Calculated properties

hybrid DFT (HSE06) run on BiBO3 (space group R-3c) finished: calculated Eg = 3.72 eV
DFT (r2SCAN) run on Cu₂ThO₄ (space group I4₁/a) finished: calculated Eg = 1.19 eV
DD-r²SCANH with spin-orbit coupling run on LaBiS3 (space group Pnma) finished: calculated Eg = 1.78 eV
hybrid DFT (HSE06) run on AuBrF (space group Ibam) finished: calculated Eg = 2.23 eV
DFT (r2SCAN) run on Rh2IrPt (space group P-3m1) finished: calculated Eg = 0.00 eV
r²SCAN+rVV10 run on Li₄AgF₅ (space group R3̄m) finished: calculated Eg = 2.60 eV
r²SCAN+U run on Ba₅Ni₅F₂₉ (space group P1) finished: calculated Eg = 2.08 eV
hybrid DFT (HSE06) run on KIn₃S₄ (space group R3̄m) finished: calculated Eg = 1.39 eV